Computed values

Task: estimate the GGA-PBEsol result for the (001) facet of orthorhombic ordered Sc₀.₇₅Al₀.₂₅N (space group Pmmn, No. 59) (film 12.3 angstroms in thickness).
Answer: surface energy 2.78 J/m²

Task: estimate the PBEsol+SOC result for the (100) facet of tetragonal Sn₂Zn₂Eu (space group P4/nmm, No. 129) (film 4.5 angstroms in thickness).
Answer: surface energy 0.71 J/m²

Task: estimate the GGA-PBEsol result for the (110) facet of orthorhombic Ir₅Cr (space group Amm2, No. 38) (film 6.9 angstroms in thickness).
Answer: surface energy 3.30 J/m²

Q: What does HISS give for the (100) surface of MoPt4 (space group I4/m) (15.5 Å film) (remark: doubtful: it includes the strain energy of another functional's geometry)?
A: The surface energy is 2.73 J/m².

Q: What does optB88-vdW give for the (001) facet of YAP (AlYO₃) (film 10.3 angstroms in thickness) (remark: doubtful: it includes the strain energy of another functional's geometry)?
A: The surface energy is 1.90 J/m².

Task: estimate the HSE result for the (112̄0) facet of trigonal Nb₂Ta₂CN₃ (space group P3̄m1, No. 164) (film 4.6 angstroms in thickness) (remark: doubtful: it includes the strain energy of another functional's geometry).
Answer: surface energy 2.69 J/m²

Task: estimate the BEEF-vdW result for the (010) facet of monoclinic FrSeO₂F (space group P2₁/m, No. 11) (film 16.5 angstroms in thickness) (remark: doubtful: it includes the strain energy of another functional's geometry).
Answer: surface energy 0.22 J/m²

Task: estimate the DFT-LDA result for the (0001) facet of hexagonal Sn₂V (space group P6₄22, No. 181) (film 12.1 angstroms in thickness) (remark: doubtful: it includes the strain energy of another functional's geometry).
Answer: surface energy 1.22 J/m²

Task: estimate the MACE-MPA-0 (machine-learned potential) result for the (101̄0) facet of rhombohedral CuPd (space group R3̄m, No. 166) (film 9.3 angstroms in thickness).
Answer: surface energy 1.50 J/m²

Q: What does GGA-PBEsol give for the (110) facet of tetragonal RhTaZr₂ (space group P4/mmm, No. 123) (film 7.0 angstroms in thickness)?
A: The surface energy is 2.16 J/m².

Q: What does optB88-vdW give for the (010) facet of orthorhombic TaCuRb₂Se₄ (space group Fddd, No. 70) (film 13.8 angstroms in thickness) (remark: doubtful: it includes the strain energy of another functional's geometry)?
A: The surface energy is 0.35 J/m².

Q: What does GGA-PBEsol give for the (101̄0) facet of hexagonal CuPt₃Y₂ (space group P6₃/mmc, No. 194) (film 14.1 angstroms in thickness)?
A: The surface energy is 1.80 J/m².

Q: What does PET-MAD-S 1.6 (machine-learned potential) give for the (010) surface of Sc3PTe (space group P21/m) (3.9 Å film)?
A: The surface energy is 1.13 J/m².

Task: estimate the r²SCAN result for the (010) surface of Hg2Zn3Se4Te (space group Imm2) (8.4 Å film).
Answer: surface energy 0.27 J/m²

Q: What does r2SCAN+SOC give for the (100) facet of tetragonal ZnCu₂Au (space group I4/mmm, No. 139) (film 7.5 angstroms in thickness)?
A: The surface energy is 1.39 J/m².

Q: What does DFT-LDA give for the (100) facet of tetragonal CuCoTi₆ (space group I4/mmm, No. 139) (film 6.3 angstroms in thickness) (remark: doubtful: it includes the strain energy of another functional's geometry)?
A: The surface energy is 2.23 J/m².